First-principles data

Crystal & System & Functional & Remark & Molecular ΔE_ads (negative for binding) [eV] \\
\hline
a-SiO₂ with a surface OH coverage of 4.1 per nm² & trimethylamine adsorbed, surface cell area 1.45 nm² & optB88-vdW//r2SCAN+rVV10 & not checked against measurements; one patch of a glass that a learned potential made; the slab has a lower form & -1.14 \\